First-principles data

With ωB97M-V//ωB97X-D3(BJ), we obtain for the gas-phase dissociative electron attachment e⁻ + BMe3(OH2) → BMe2(OH2) + CH3⁻ (remark: not checked against measurements) a thermodynamic threshold (T = 0 K) of 4.30 eV. With r2SCAN, we obtain for interstitial Ni in diamond-cubic Ge [Fd-3m] (neutral) a shortest Ni–Ge distance around Ni (×6) of 2.41 Å. Calculations on dissociative electron attachment to gas-phase SOCl2 yielding O⁻ and SCl2 with r2SCAN-D4//ωB97X-D3(BJ) (remark: not checked against measurements) yield a thermodynamic threshold (T = 0 K) of 3.19 eV. Calculations on Mo deposition on an Mo(110) substrate by thermal ALD with sequential exposures to MoF5 and then CH3CH(CH3)OH (doses: 10 Pa for 2 s then 100 Pa for 10 s, with 5 s purges) with a mean-field microkinetic model on r2SCAN+rVV10//rev-vdW-DF2 (worse than guessing on published processes) (remark: this model missed its lab check; no growth of Mo, with solid MoF3 favoured; that may be false, as this functional puts deposition too far uphill) yield a net number of Mo atoms deposited per unit area per cycle at 300 °C of 0.00 atoms/nm² and a net number of Mo atoms deposited per unit area per cycle at 400 °C of 0.00 atoms/nm². Calculations on the second transition state in the aqueous cleavage of the Zr-O bond of Zr(OH)2F-OZr(OH)3 (a cluster model of ZrO2) by F⁻ (3 further explicit waters, etchant at 1 mol/L, a path on which the metal first binds the new group; at this point: Zr-O breaks) with B3LYP-D4/C-PCM yield a distance between the central Zr and the leaving O of 3.286 Å and a magnitude of the imaginary frequency ν‡ of 54 cm⁻¹. With PBEsol, we obtain for Pt_6 on clean monoclinic HfO2(-111) (lowest form found, unreacted with the surface) (remark: the same calculation in r2SCAN+rVV10 missed its lab check; rests on an intact structure that is metastable against reacting with the surface; the program warned about an electronic state) an E_b/n relative to isolated gas-phase atoms (positive = bound) of 4.75 eV. With CCSD(T)//PBE0-D3(BJ), we obtain for the gas-phase reaction Hf(NMe2)3(OiPr) → Hf(NMe2)3(OH) + propene (remark: not checked against measurements) an enthalpy of reaction at 298 K of 68.9 kJ/mol. With r2SCAN+rVV10, we obtain for the reaction P=O + HF → P(F)-OH of one molecule with one P=O bond in PSG with a 1:8 P:Si atomic ratio (modeled as Si32P4O74) (at one 1.45 Å bond picked for a low transition state, with the attacked P bonded to 4 O, and the double bond's O to 1 P) (remark: not checked against measurements; the glass is a bond-switching model) an energy of the pre-reaction complex relative to the gas-phase molecule and the bare glass of -0.67 eV. Calculations on dissociative electron attachment to gas-phase MoO2ClBr yielding Cl⁻ and MoO2Br with PBE0-D3(BJ)//ωB97X-D3(BJ) (remark: not checked against measurements) yield a thermodynamic threshold (T = 0 K) of 0.69 eV. Calculations on the reaction of adsorbed W(OH)Cl4 with adsorbed H to form adsorbed WCl4 and adsorbed H2O on the Si-terminated (112) surface of WSi2 in the tetragonal structure with harmonic transition-state theory on rev-vdW-DF2 (remark: this method missed its lab check on barriers; the surface itself rearranges; a lower path, on which other bonds change too, may exist; a much lower path may exist; only an estimate, as no saddle converged; a reactant or product has no intact minimum; further bonds break past the saddle) yield a log10 of the forward rate constant in site⁻¹ s⁻¹ at 200 °C and unit coverages of -16.5, a log10 of the forward rate constant in site⁻¹ s⁻¹ at 300 °C and unit coverages of -11.3 and a log10 of the forward rate constant in site⁻¹ s⁻¹ at 400 °C and unit coverages of -7.7. With r2SCAN-D4//ωB97X-D3(BJ), we obtain for the gas-phase ion-pair formation e⁻ + AlHEt2 → AlHEt⁺ + C2H5⁻ + e⁻ (remark: not checked against measurements) a thermodynamic threshold (T = 0 K) of 10.04 eV. With rev-vdW-DF2//r2SCAN+rVV10, we obtain for F/diamond(100), coverage 11.9 F nm⁻², adsorbed on the clean 2×1 reconstruction with symmetric dimers (1.01 nm² cell) (remark: r2SCAN+rVV10 missed its lab check on level shifts; r2SCAN+rVV10's magnetism here may be an artefact) a vacuum-level shift ΔE_vac from the unmodified surface, with the slab-interior potential as reference of 1.16 eV. With r2SCAN on HSE06 geometries, we obtain for a vacancy–hydrogen defect pair (V_As–H_i) in ZB GaAs (charge +1, spin 1/2, about Cs symmetry, nucleus: As with 4 Ga at 2.45 Å, 6.22 Å from the atom with the most spin) (remark: this charge is never the stable one; rough, as it's sensitive to the k-mesh) an eQV_zz/h at the ⁷⁵As nucleus of 6.62 MHz. With ωB97X-D3(BJ), we obtain for gaseous SbCl2(NCO)⁻ (doublet, anion of: dichloro(isocyanato)antimony) a maximum Hirshfeld spin population on a single Cl atom of 0.06 and a Hirshfeld spin population on the isocyanato ligand of 0.08. With r2SCAN with semicore states, we obtain for a Ga atom (bonded to 5 O at 1.83 to 2.11 Å) in amorphous InGaZnO4 of low density (5.53 g/cm³) (defect-free, quenched sample 2) (remark: such values missed their lab check; a learned potential made the glass) a ⁷¹Ga NMR quadrupolar coupling parameter C_Q of 22.7 MHz. With r2SCAN, we obtain for O on N's site in a stack of monoclinic ZrO2(010) between TiN(001) electrodes (in the electrode's outer plane at interface 1, at a site bonded to 5 Ti, 9.2×10¹³ per cm²) (remark: one site in one model; the oxide holds a little charge at the Fermi level; only its sign was checked against measurements) a change in the barrier to electrons at the gate electrode (positive when the effective work function goes up) of -0.07 eV. Calculations on the aqueous cleavage of the Si-O bond of SiH2(OSiH3)-OSiH3 (a cluster model of hydrogen silsesquioxane) by HF (3 further explicit waters, etchant at 1 mol/L, associative path) with DLPNO-CCSD(T)/CBS//B3LYP-D4 plus ωB97M-V/SMD solvation (remark: this method missed its lab check) yield a G(reactant complex) − G(separated reactants) at 25 °C of 35.4 kJ/mol, a free energy of TS1 with respect to the isolated reactants at 25 °C (Si–F formation with 2 H transfers) of 65.8 kJ/mol, a relative Gibbs energy of the intermediate adduct (25 °C, separated reactants taken as zero) of 57.5 kJ/mol, a relative Gibbs energy of TS2 at 25 °C (Si-O cleavage and 2 H transfers, separated reactants set to zero) of 60.2 kJ/mol and a G_rel of the product complex (25 °C, reference: infinitely separated reactants) of 27.0 kJ/mol. With LDA, we obtain for polar orthorhombic (Pca21) Hf0.5Zr0.5O2 with Y on 6.25% of the cation sites and Ta on 6.25% of the cation sites (stress-free, one quasi-random Hf14Zr14Y2Ta2O64 cell, uniform polarization reversal with oxygen crossing the cation planes, through Pbcm) (remark: not checked against measurements) an energy barrier for polarization reversal of 143.9 meV per formula unit, an energy of the switched state relative to the initial state, with the dopant sites unchanged of 0.0 meV per formula unit and a spontaneous polarization P_s (half the switched charge along c) of 66.9 μC cm⁻². With ωB97M-V//ωB97X-D3(BJ), we obtain for gaseous Hf(NEt2)3 (name: tris(diethylamido)hafnium) (remark: not checked against measurements; more diffuse functions might bind the anion more) an adiabatic electron affinity of 0.06 eV and a vertical detachment energy (VDE) of the anion of 0.10 eV. Calculations on the gas-phase dissociative ionization e⁻ + RhCp(CO)(CNMe) → Rh(CO)(CNMe)⁺ + Cp + 2 e⁻ (CNMe: methyl isocyanide) with PBE0-D3(BJ)//ωB97X-D3(BJ) (remark: not checked against measurements; a ground state's spin is unsure) yield a thermodynamic threshold (T = 0 K) of 10.34 eV. With HSE06-D3(BJ) on r2SCAN+rVV10 geometries, we obtain for a MoSSe monolayer stacked on a MoSe2 monolayer in the AbA CaC configuration with its S-Mo-Se planes running upward (sites lettered from the bottom, anions in capitals, strained to a common lattice) (remark: not checked against measurements; sensitive to the layer spacing, which this method didn't relax) an energy difference ΔE with respect to the AbA BcB stacking order of 10.33 meV per unit cell. With r2SCAN+rVV10//rev-vdW-DF2, we obtain for the reaction CH2C(CH)OH* → CHC(CH)OH* + H* on Ni(111) (remark: the same calculation in rev-vdW-DF2 missed its lab check) an energy barrier for the surface reaction from the adsorbed initial state of 0.53 eV. With transition-state theory on optB88-vdW//r2SCAN+rVV10 (no better than guessing on published processes), we obtain for the initial uptake of bis(cyclopentadienyl)ruthenium after the inhibitor bis(dimethylamino)dimethylsilane (100 Pa; a full layer wherever it stays) on bare Cu(111) vs. methylated amorphous SiO2 standing in for SiOCH, σ(Si-CH3) = 2.8 nm⁻², σ(OH) = 1.4 nm⁻² (precursor at 10 Pa) (remark: r2SCAN+rVV10 missed its lab check on sticking probabilities; first steps on ideal surfaces, not a film's selectivity; one patch of a glass that a learned potential made; the slab may have a lower form; this approach missed its lab check on selectivity; uptake on Cu(111) may be too high) a decadic logarithm of the uptake rate ratio r(Cu(111))/r(SiOCH) at 150 °C of 18.2, a decadic logarithm of the uptake rate ratio r(Cu(111))/r(SiOCH) at 250 °C of 13.9 and a decadic logarithm of the uptake rate ratio r(Cu(111))/r(SiOCH) at 350 °C of 11.1. Calculations on an isolated slab with 8 metal-atom layers built from bulk ferroelectric Pca21 ZrO2 in the (011) orientation (polar axis c, with 1 × (O replaced by 2 F) on each face per 38 Å² cell, faces named by its polarization as cut) with r2SCAN+rVV10 (remark: not checked against measurements; the film left that phase as it relaxed, and what it became depends on the search) yield a vertical distance from cation layer 7 to cation layer 8, counted from the surface with positive bound charge of 1.489 Å.